Computed values

crystal, space group, case, functional, remark, result, measured
Sc3MnAl3Si2, P-62m, -, DFT (r2SCAN), not the ground state, unit-cell edge length a 6.602 angstrom; unit cell dimension c 4.042 angstrom; density 3.558 g cm⁻³; mean NN distance 2.639 angstrom; shortest interatomic distance d_min 2.563 angstrom, -
L12 PdCu3, -, "point defect Cr_{Pd}, on 1 of 8 sublattice sites", DFT (r2SCAN), -, unit-cell edge length a 3.674 angstrom; mean dopant-site bond length (CN = 12) 2.596 angstrom; atomic volume change ΔΩ/Ω0 0.141 %, -
Ca2Ir4ZnGa3, P-4m2, -, DFT-PBEsol, -, unit-cell edge length a 4.130 angstrom; unit cell dimension c 10.40 angstrom, -
W3MoS3Se5, Pm, "point defect Sb_{Se} (site 5 of 5), on 1 of 20 sublattice sites", r2SCAN+rVV10, -, unit-cell edge length a 5.644 angstrom; b 3.264 angstrom; unit cell dimension c 12.95 angstrom; mean dopant-site bond length (CN = 3) 2.730 angstrom; atomic volume change ΔΩ/Ω0 0.374 %, -
scheelite-type ScVO4, -, "point defect Ga_{V}, on 1 of 8 sublattice sites", DFT (r2SCAN), -, unit-cell edge length a 4.869 angstrom; unit cell dimension c 10.60 angstrom; mean dopant-site bond length (CN = 4) 1.854 angstrom; atomic volume change ΔΩ/Ω0 0.566 %, -
In6AsSb5, P1, "Pb substituting for In (site 3 of 6), 1 in 18", DFT (r2SCAN), -, unit-cell edge length a 4.613 angstrom; b 9.190 angstrom; unit cell dimension c 10.29 angstrom; mean dopant-site bond length (CN = 4) 2.934 angstrom; atomic volume change ΔΩ/Ω0 1.063 %, -
Rb2NaMnO4, P21/m, "point defect Re_{Mn}, on 1 of 4 sublattice sites", DFT (r2SCAN), -, unit-cell edge length a 5.985 angstrom; b 5.945 angstrom; unit cell dimension c 7.951 angstrom; mean dopant-site bond length (CN = 4) 1.813 angstrom; atomic volume change ΔΩ/Ω0 2.083 %, -
CuCr2Te4, I41/amd, -, DFT (r2SCAN), -, unit-cell edge length a 7.924 angstrom; unit cell dimension c 11.20 angstrom, -
CuO, P42/mmc, "Ga substituting for Cu, 1 in 16", DFT (r2SCAN), -, unit-cell edge length a 2.898 angstrom; unit cell dimension c 5.153 angstrom; mean dopant-site bond length (CN = 4) 1.914 angstrom; atomic volume change ΔΩ/Ω0 0.832 %, -
Zr2InSn, P4/mmm, "Cd substituting for In, 1 in 8", DFT (r2SCAN), -, unit-cell edge length a 4.481 angstrom; unit cell dimension c 4.380 angstrom; mean dopant-site bond length (CN = 12) 3.135 angstrom; atomic volume change ΔΩ/Ω0 -0.266 %, -
Ag2Se, Pnma, -, DFT (r2SCAN), -, unit-cell edge length a 7.162 angstrom; b 4.891 angstrom; unit cell dimension c 6.988 angstrom; density 7.996 g cm⁻³; mean NN distance 2.712 angstrom; shortest interatomic distance d_min 2.658 angstrom, "Ag2Se (orthorhombic, P212121): density 8.2 g/cm³"
Fr2ZnTe2, C2/c, -, hybrid DFT (HSE06), -, unit-cell edge length a 10.82 angstrom; b 15.57 angstrom; unit cell dimension c 7.256 angstrom, -